Computed values

DFT-r2SCAN run on titanium tantalum gallium nitride (Ti3TaGa2N2) in P3m1, #156 finished: states at the Fermi level = 0.45 per eV per atom
DFT-r2SCAN run on intermetallic Sc6CuSn2 in P-62m, #189 finished: interband ε2 (0.5 eV) = 32, interband ε2 (0.75 eV) = 21, interband ε2 (1 eV) = 25, interband ε2 (1.25 eV) = 24, interband ε2 (1.5 eV) = 20, interband ε2 (2 eV) = 11
r2SCAN+rVV10 run on C8H6FNO in P21, #4 finished: bulk over shear modulus = 2.86, longitudinal sound speed = 3.63 km/s, transverse sound speed = 1.77 km/s, mean sound speed = 1.99 km/s, Debye temperature = 279 K, minimum lattice thermal conductivity = 0.88 W/(m K)
DFT-r2SCAN run on Zr4AsP2 in Cmcm finished: interband ε2 (0.5 eV) = 68, interband ε2 (0.75 eV) = 53, interband ε2 (1 eV) = 40, interband ε2 (1.25 eV) = 28, interband ε2 (1.5 eV) = 21, interband ε2 (2 eV) = 17
DFT-r2SCAN run on niobium manganese boride (NbMnB2) in Pnma, #62 finished: net moment = 0.0 μB/atom
DFT-r2SCAN run on intermetallic La3Rh4Ga4 in C2/m, #12 finished: width of hyperbolic range = 0.00 eV, mean interband ε2 from 800 to 2500 nm = 43
r2SCAN+rVV10 run on Sc4CBr4Cl in C2/m finished: interband ε2 (0.5 eV) = 3.3, interband ε2 (0.75 eV) = 2.3, interband ε2 (1 eV) = 4.6, interband ε2 (1.25 eV) = 3.6, interband ε2 (1.5 eV) = 4.2, interband ε2 (2 eV) = 6.6
DFT-r2SCAN run on Sr2RhTaO6 in Fm-3m finished: mean Bader charge (Sr) = 1.65 e, mean Bader charge (Rh) = 1.46 e, mean Bader charge (Ta) = 2.94 e, mean Bader charge (O) = -1.28 e
DFT-r2SCAN run on K2HF in R-3m, #166 finished: quadrupole coupling size (H) = 0.0011 MHz, highest NQR line (H) = 0.0009 MHz, field gradient Vzz (F) = -0.24 ×10²¹ V/m², field gradient's asymmetry (F) = 0.00
DFT-r2SCAN run on TiTa in P21/m finished: states at Fermi level with spin-orbit coupling = 1.14 per eV per atom, cohesive energy with spin-orbit coupling = 6.03 eV/atom
r2SCAN+rVV10 run on C8H11ClCuN2O3S in P-1, #2 finished: mean Bader charge (Cl) = -0.64 e
DFT-r2SCAN run on TiSiS in P4/nmm, #129 finished: resistivity times mean free path along worst axis = 148 ×10⁻¹⁶ Ω m²
DFT-r2SCAN run on Y10Ge3Sb3 in P-62m, #189 finished: states at the Fermi level = 0.62 per eV per atom
DFT-HSE06 run on VAsTe in Immm, #71 finished: theoretical band gap = 0.0 eV
DFT-r2SCAN run on Ca3Ga3NbSi2O14 in P321 finished: bulk modulus = 111 GPa
DFT-r2SCAN run on La4CS3 in P2/c finished: interband ε2 (0.5 eV) = 27, interband ε2 (0.75 eV) = 8.9, interband ε2 (1 eV) = 3.7, interband ε2 (1.25 eV) = 1.8, interband ε2 (1.5 eV) = 1.9, interband ε2 (2 eV) = 3.3